DFT results

- Si2VMo2N5 [R3m], +1.5% [0001] uniaxial strain: DFT-LDA density of states within about 0.2 eV of the Fermi level 0.419 states/eV per atom
- cubic LaNiO3, under 2 GPa pressure: DFT (PBEsol) density of states within about 0.2 eV of the Fermi level 0.271 states/eV per atom